Simulation summary

Within DFT (PBEsol), the rhombohedral Cu3InO2 (0001) surface (R-3m) (6.5 Å slab) is found to have a nearest-neighbor distance averaged over all atoms of 1.915 angstrom, a film thickness (nucleus to nucleus) of 4.101 angstrom and a shortest nearest-neighbor distance of 1.823 angstrom.
Within DFT (PBEsol), the orthorhombic NiPdGe2 (010) surface (Pmc2_1) (6.0 Å slab) is found to have a nearest-neighbor distance averaged over all atoms of 2.411 angstrom, a film thickness (nucleus to nucleus) of 4.756 angstrom and a shortest nearest-neighbor distance of 2.397 angstrom.
Within DFT (PBE), the α-quartz germanium(IV) oxide (0001) surface (P3_221) (9.6 Å slab) is found to have a nearest-neighbor distance averaged over all atoms of 1.757 angstrom, a film thickness (nucleus to nucleus) of 7.152 angstrom and a shortest nearest-neighbor distance of 1.748 angstrom.
the L12 Ni3Mn (111) surface (Pm-3m) (8.2 Å slab) was studied in DFT (PBE), where its nearest-neighbor distance averaged over all atoms equals 2.485 angstrom, its film thickness (nucleus to nucleus) equals 6.313 angstrom and its shortest nearest-neighbor distance equals 2.477 angstrom.
the trigonal Si3CGe2 (11-20) surface (P3m1) (7.3 Å slab) was studied in DFT (PBEsol), where its nearest-neighbor distance averaged over all atoms equals 2.142 angstrom, its film thickness (nucleus to nucleus) equals 6.843 angstrom and its shortest nearest-neighbor distance equals 1.822 angstrom.
Within DFT (PBE), the θ-CuAl2 (101) surface (I4/mcm) (7.6 Å slab) is found to have a nearest-neighbor distance averaged over all atoms of 2.514 angstrom, a film thickness (nucleus to nucleus) of 6.275 angstrom and a shortest nearest-neighbor distance of 2.450 angstrom.
Within r2SCAN meta-GGA, the orthorhombic ordered Ga0.2Al0.8P (100) surface (Imm2) (7.8 Å slab) is found to have a nearest-neighbor distance averaged over all atoms of 2.329 angstrom, a film thickness (nucleus to nucleus) of 6.191 angstrom and a shortest nearest-neighbor distance of 2.316 angstrom.
Within PBE+D3(BJ), an ultrathin sheet of monoclinic ReWSe4 (Cm) (2-layer slab) is found to have a nearest-neighbor distance averaged over all atoms of 2.518 angstrom, an out-of-plane distance between the outermost atoms of 10.08 angstrom and an average interlayer spacing of 6.477 angstrom.
Within DFT (PBE), a (110)-oriented surface of altaite (lead monotelluride) (7.0 Å slab) is found to have a nearest-neighbor distance averaged over all atoms of 3.201 angstrom, a film thickness (nucleus to nucleus) of 4.546 angstrom and a shortest nearest-neighbor distance of 3.151 angstrom.
Within DFT (PBEsol), the gallium mononitride (10-10) surface (11.0 Å slab) is found to have a nearest-neighbor distance averaged over all atoms of 1.892 angstrom, a film thickness (nucleus to nucleus) of 9.171 angstrom and a shortest nearest-neighbor distance of 1.813 angstrom.
A sheet of Mo2SSe2Te (P21/m) (2 layers) was studied in r²SCAN+D3(BJ), where its nearest-neighbor distance averaged over all atoms equals 2.492 angstrom, its out-of-plane distance between the outermost atoms equals 10.45 angstrom and its average interlayer spacing equals 7.039 angstrom.
Within DFT-LDA, the (010) surface of Hg2Zn3SeTe4 (Imm2) (8.7 Å film) is found to have a nearest-neighbor distance averaged over all atoms of 2.576 angstrom, a film thickness (nucleus to nucleus) of 7.294 angstrom and a shortest nearest-neighbor distance of 2.440 angstrom.